| Formula | Symmetry | System | Method | Remark | Result | measured |
|---|---|---|---|---|---|---|
| Ti5Nb | Amm2 | (010) surface, 4.9 Å film | HSE06 | - | workfunction 3.40 eV | - |
| tetragonal ordered In0.8Ga0.2As0.8Sb0.2 (100) surface | I-4m2 | 4.3 Å film | PBEsol | - | specific surface energy 0.44 J/m² | - |
| tetragonal Cs2SnCl4Br2 (100) surface | I4/mmm | 3.8 Å film | LDA | - | ionization potential 6.62 eV | - |
| tetragonal MgCoGe (100) surface | P4/nmm | 13.4 Å film | HSE06 | - | calculated band-gap energy 0.00 eV | - |
| rhombohedral La2NiCuO6 (11-20) surface | R-3 | 5.4 Å film | HSE06 | - | highest spin moment of any atom 0.941 μB | - |
| Heusler ScPd2Sn | Fm-3m | Ta_Sc, 1 in 8 | TM | - | DOS within ~0.4 eV of E_F 0.452 states/eV per atom | - |
| monoclinic ordered NbAs0.25P0.75 | Pm | neutral V_P (site 1 of 6), 32-atom cell | HSE06 | - | calculated gap between the highest occupied and lowest unoccupied levels 0.000 eV | - |
| orthorhombic iron monoboride | Pnma | - | WC | - | magnetic moment per atom 0.55 μ_B/atom | saturation moment per atom 0.56 μB (FeB type, bulk magnetic measurements) |
| ordered YAs0.5Sb0.5 | - | film, in (11-20) orientation,, about 8 Å thick (on the ordered crystal's own axes), with Lu for the outermost Y | HSE06 | - | calculated minimum direct band gap 0.785 eV | - |
| Sc7In | Fm-3m | - | optB88-vdW | - | DOS within ~0.4 eV of E_F 1.634 states/eV per atom | - |
| CsTiSeS2 | P-1 | (110) surface, 10.3 Å film | r²SCAN | doubtful: it includes the strain energy of another functional's geometry | specific surface energy 0.64 J/m² | - |
| MgCd2ZnTe4 | Pmm2 | neutral Zn vacancy, 32-atom cell | PBEsol | - | calculated maximum gap around the Fermi energy 1.167 eV; calculated gap between the highest occupied and lowest unoccupied levels 0.000 eV | - |
| orthorhombic SrCuCo2F8 (010) surface | Cmmm | 10.8 Å film | PBEsol | doubtful: the cell isn't fully relaxed | highest spin moment of any atom 2.763 μB | - |
| monoclinic lithium metatitanate | C2/c | - | r²SCAN | - | average bond length from Ti to its 6 closest atoms 1.969 Å | - |
| hexagonal La3Rh2CuIn3 | P-62m | - | r²SCAN | - | unit-cell edge length a 7.605 Å; lattice constant c 4.159 Å; volumetric mass density 8.216 g/cm^3; average nearest-neighbor distance ⟨d_NN⟩ 2.916 Å; shortest interatomic distance d_min 2.772 Å | - |
| hexagonal Cd2HgS3 | P6_3mc | neutral V_Cd (site 2 of 2), 36-atom cell, from the pure elements | mBEEF | doubtful: it includes the strain energy of another functional's geometry | formation enthalpy 4.27 eV | - |